Computed values

Q: What does DFT (r2SCAN) give for W_B in zinc-blende boron phosphide (F-43m, no. 216) (net charge -1 e)?
A: The on-site force constant of W (in any direction) is 33.9 eV/Å².

Task: estimate the DFT (PBEsol) result for W_Ge in zinc-blende GeSi (ordered structure, neutral charge state, 2 unpaired electrons) (remark: from a small supercell, whose images affect the defect strongly).
Answer: on-site force constant of W (in any direction) 16.4 eV/Å²